Calculated properties

r²SCAN gives tetragonal Ta4CuGe (space group I422) a plasma frequency of 3.5 eV, a root-mean-square Fermi velocity of 0.39 ×10⁶ m/s, a N(EF) for both spins of 0.52 per eV per atom, a λe-ph of 0.45, a transport electron-phonon coupling constant of 0.48 and a phonon energy at which the cumulative transport electron-phonon coupling reaches half its total of 13 meV.
PBEsol + spin-orbit coupling gives ScHfN2 (space group P4/mmm) a plasma frequency of 6.8 eV, a root-mean-square Fermi velocity of 0.98 ×10⁶ m/s, a N(EF) for both spins of 0.21 per eV per atom, a λe-ph of 0.39, a transport electron-phonon coupling constant of 0.49 and a phonon energy at which the cumulative transport electron-phonon coupling reaches half its total of 39 meV.
r²SCAN predicts that Heusler Ni2TaAl has a plasma frequency of 4.2 eV, a root-mean-square Fermi velocity of 0.42 ×10⁶ m/s, a logarithmic average phonon frequency ω_log of 8.6 meV, an α²F(ω)/ω-weighted RMS phonon energy of 12 meV, an EPC constant λ × second moment of the phonon energy ⟨ω²⟩ of 120 meV² and a λ-weighted median phonon energy of 8.0 meV.
PBEsol + spin-orbit coupling predicts that tetragonal HfSiSe (space group P4/nmm) has a plasma frequency of 2.5 eV, a root-mean-square Fermi velocity of 0.55 ×10⁶ m/s, a N(EF) for both spins of 0.14 per eV per atom, a λe-ph of 0.14, a transport electron-phonon coupling constant of 0.14 and a phonon energy at which the cumulative transport electron-phonon coupling reaches half its total of 21 meV.
r²SCAN predicts that tetragonal SrMgIn3 (space group I-4m2) has a plasma frequency of 4.3 eV, a root-mean-square Fermi velocity of 0.92 ×10⁶ m/s, a logarithmic average phonon frequency ω_log of 8.9 meV, an α²F(ω)/ω-weighted RMS phonon energy of 12 meV, an EPC constant λ × second moment of the phonon energy ⟨ω²⟩ of 46 meV² and a λ-weighted median phonon energy of 7.2 meV.
r²SCAN predicts that tetragonal Cu4Si (space group I4/m) has a plasma frequency of 7.5 eV, a root-mean-square Fermi velocity of 0.98 ×10⁶ m/s, a N(EF) for both spins of 0.26 per eV per atom, a λe-ph of 0.27, a transport electron-phonon coupling constant of 0.29 and a phonon energy at which the cumulative transport electron-phonon coupling reaches half its total of 18 meV.
r²SCAN predicts that PaPt3 (space group P63/mmc) has a plasma frequency of 3.4 eV, a root-mean-square Fermi velocity of 0.42 ×10⁶ m/s, a N(EF) for both spins of 0.45 per eV per atom, a λe-ph of 0.29, a transport electron-phonon coupling constant of 0.28 and a phonon energy at which the cumulative transport electron-phonon coupling reaches half its total of 9.4 meV.
PBEsol + spin-orbit coupling gives Hf6NiGa2 (space group P-62m) a ħω_p,a of 2.0 eV and a c-axis plasma frequency of 5.9 eV.
r²SCAN gives cubic Nb4Ni2N (space group Fd-3m) a plasma frequency of 2.0 eV, a root-mean-square Fermi velocity of 0.20 ×10⁶ m/s, a N(EF) for both spins of 0.54 per eV per atom, a λe-ph of 0.34, a transport electron-phonon coupling constant of 0.35 and a phonon energy at which the cumulative transport electron-phonon coupling reaches half its total of 20 meV.
r²SCAN gives tetragonal V4Al3 (space group I4/mmm) a plasma frequency of 4.0 eV, a root-mean-square Fermi velocity of 0.41 ×10⁶ m/s, a N(EF) for both spins of 0.51 per eV per atom, a λe-ph of 0.30, a transport electron-phonon coupling constant of 0.30 and a phonon energy at which the cumulative transport electron-phonon coupling reaches half its total of 29 meV.
r²SCAN gives tetragonal CaPd2Ge2 (space group I4/mmm) a ħω_p,a of 5.3 eV and a c-axis plasma frequency of 5.8 eV.
r²SCAN gives Ca2MgPd2 (space group Immm) a plasma frequency of 5.1 eV, a root-mean-square Fermi velocity of 0.74 ×10⁶ m/s, a logarithmic average phonon frequency ω_log of 14 meV, an α²F(ω)/ω-weighted RMS phonon energy of 18 meV, an EPC constant λ × second moment of the phonon energy ⟨ω²⟩ of 54 meV² and a λ-weighted median phonon energy of 14 meV.
PBEsol + spin-orbit coupling gives La3As2Te (space group P-3m1) a plasma frequency of 3.1 eV, a root-mean-square Fermi velocity of 0.62 ×10⁶ m/s, a N(EF) for both spins of 0.28 per eV per atom, a λe-ph of 0.16, a transport electron-phonon coupling constant of 0.19 and a phonon energy at which the cumulative transport electron-phonon coupling reaches half its total of 16 meV.
r²SCAN predicts that hexagonal LaRh6Ge4 (space group P-6m2) has a ħω_p,a of 2.9 eV and a c-axis plasma frequency of 3.6 eV.
r²SCAN gives hexagonal Sc3RuPt2Ga3 (space group P-62m) a plasma frequency of 3.2 eV, a root-mean-square Fermi velocity of 0.34 ×10⁶ m/s, a N(EF) for both spins of 0.55 per eV per atom, a λe-ph of 0.49, a transport electron-phonon coupling constant of 0.49 and a phonon energy at which the cumulative transport electron-phonon coupling reaches half its total of 14 meV.
PBEsol predicts that Cr3Te4 (space group C2/m) has a spin-resolved plasma frequency (majority channel) of 2.1 eV, a density of states at the Fermi energy in the majority spin channel of 0.27 per eV per atom, a majority-spin electron–phonon coupling constant λ of 0.32, a majority-spin transport electron-phonon coupling constant of 0.37, an ωp for minority-spin electrons of 1.4 eV and a minority-spin density of states at the Fermi level of 0.15 per eV per atom.
r²SCAN predicts that rhombohedral Y2PS (space group R-3m) has a plasma frequency of 5.2 eV, a root-mean-square Fermi velocity of 0.85 ×10⁶ m/s, a N(EF) for both spins of 0.31 per eV per atom, a λe-ph of 0.29, a transport electron-phonon coupling constant of 0.36 and a phonon energy at which the cumulative transport electron-phonon coupling reaches half its total of 19 meV.
r²SCAN gives Ca2Pt2Ga (space group C2/c) a plasma frequency of 2.5 eV, a root-mean-square Fermi velocity of 0.38 ×10⁶ m/s, a N(EF) for both spins of 0.35 per eV per atom, a λe-ph of 0.31, a transport electron-phonon coupling constant of 0.29 and a phonon energy at which the cumulative transport electron-phonon coupling reaches half its total of 13 meV.
r²SCAN predicts that LaPdSb2 (space group P4/nmm) has a plasma frequency of 3.7 eV, a root-mean-square Fermi velocity of 0.43 ×10⁶ m/s, a logarithmic average phonon frequency ω_log of 5.1 meV, an α²F(ω)/ω-weighted RMS phonon energy of 8.2 meV, an EPC constant λ × second moment of the phonon energy ⟨ω²⟩ of 110 meV² and a λ-weighted median phonon energy of 4.0 meV.
PBEsol + spin-orbit coupling gives tetragonal Pt2PdIn (space group P4/mmm) a plasma frequency of 4.0 eV, a root-mean-square Fermi velocity of 0.36 ×10⁶ m/s, a logarithmic average phonon frequency ω_log of 11 meV, an α²F(ω)/ω-weighted RMS phonon energy of 13 meV, an EPC constant λ × second moment of the phonon energy ⟨ω²⟩ of 52 meV² and a λ-weighted median phonon energy of 11 meV.
PBEsol + spin-orbit coupling predicts that hexagonal BaPtSb (space group P-6m2) has a plasma frequency of 4.2 eV, a root-mean-square Fermi velocity of 0.50 ×10⁶ m/s, a logarithmic average phonon frequency ω_log of 7.0 meV, an α²F(ω)/ω-weighted RMS phonon energy of 8.8 meV, an EPC constant λ × second moment of the phonon energy ⟨ω²⟩ of 67 meV² and a λ-weighted median phonon energy of 6.2 meV.
PBEsol + spin-orbit coupling gives orthorhombic Sb2Te (space group Cmcm) a ħω_p,a of 7.3 eV, a Drude plasma frequency along b of 8.4 eV and a c-axis plasma frequency of 6.2 eV.
PBEsol predicts that tetragonal Ta2FeB2 (space group P4/mbm) has a Drude plasma frequency for carriers of each spin separately of 2.4 eV, a density of states at the Fermi level per spin of 0.19 per eV per atom, a λep in each spin channel of 0.34 and an electron–phonon transport coupling constant λtr for carriers of either spin of 0.37.
PBEsol + spin-orbit coupling predicts that shandite-type Ni3Sn2S2 (space group R-3m) has a ħω_p,a of 3.4 eV and a c-axis plasma frequency of 2.2 eV.
PBEsol + spin-orbit coupling predicts that CaScPt2 (space group P4/mmm) has a plasma frequency of 6.0 eV, a root-mean-square Fermi velocity of 0.72 ×10⁶ m/s, a logarithmic average phonon frequency ω_log of 9.5 meV, an α²F(ω)/ω-weighted RMS phonon energy of 15 meV, an EPC constant λ × second moment of the phonon energy ⟨ω²⟩ of 59 meV² and a λ-weighted median phonon energy of 8.4 meV.
PBEsol + spin-orbit coupling gives cubic SrBi3 (space group Pm-3m) a plasma frequency of 5.2 eV, a root-mean-square Fermi velocity of 0.78 ×10⁶ m/s, a logarithmic average phonon frequency ω_log of 5.5 meV, an α²F(ω)/ω-weighted RMS phonon energy of 6.4 meV, an EPC constant λ × second moment of the phonon energy ⟨ω²⟩ of 42 meV² and a λ-weighted median phonon energy of 5.5 meV.
r²SCAN predicts that tetragonal HoB2C2 (space group P4/mbm) has a ħω_p,a of 5.3 eV and a c-axis plasma frequency of 5.4 eV.
r²SCAN predicts that hexagonal Y3Mg3RhCuZn (space group P-6) has a ħω_p,a of 2.9 eV and a c-axis plasma frequency of 4.7 eV.
PBEsol + spin-orbit coupling predicts that orthorhombic Rh2Sb (space group Pnma) has a plasma frequency of 2.5 eV, a root-mean-square Fermi velocity of 0.24 ×10⁶ m/s, a logarithmic average phonon frequency ω_log of 13 meV, an α²F(ω)/ω-weighted RMS phonon energy of 16 meV, an EPC constant λ × second moment of the phonon energy ⟨ω²⟩ of 84 meV² and a λ-weighted median phonon energy of 14 meV.
r²SCAN predicts that rhombohedral CsGa7 (space group R-3m) has a plasma frequency of 2.6 eV, a root-mean-square Fermi velocity of 0.53 ×10⁶ m/s, a N(EF) for both spins of 0.21 per eV per atom, a λe-ph of 0.59, a transport electron-phonon coupling constant of 0.60 and a phonon energy at which the cumulative transport electron-phonon coupling reaches half its total of 8.8 meV.
r²SCAN predicts that tetragonal ScPd5As (space group P4/mmm) has a ħω_p,a of 2.9 eV and a c-axis plasma frequency of 3.4 eV.
PBEsol gives Heusler Co2MnGa (space group Fm-3m) a spin-resolved plasma frequency (majority channel) of 1.9 eV, a density of states at the Fermi energy in the majority spin channel of 0.40 per eV per atom, a majority-spin electron–phonon coupling constant λ of 0.21, a majority-spin transport electron-phonon coupling constant of 0.25, an ωp for minority-spin electrons of 1.0 eV and a minority-spin density of states at the Fermi level of 0.054 per eV per atom.